compound & symmetry & case & method & remark & result \\
\hline
disodium tellurite & Pma2 & +1.5% strain along [100], no Poisson relaxation & RPBE & doubtful: it includes the strain energy of another functional's geometry & strain energy per atom -6.357 meV/atom \\
Ba1 K2 Mg1 O8 P2 & P$\bar{3}$m1 & under biaxial strain of -1.5% in the (0001) plane & HSE06@PBE & - & calculated lowest direct bandgap 7.618 eV \\